optB86b-vdW predicts that Bi₂S₂Te (C2/m) has a volume of 28.8 Å³/atom.
HISS gives NbVMo₄ (Cmmm) a volume of 15.2 Å³/atom.
DFT-LDA predicts that MgSc₂SnO₆ (R3) (P = 8 GPa) has a volume of 10.7 Å³/atom.
SCAN predicts that RuB (P-6m2) has a volume of 10.0 Å³/atom.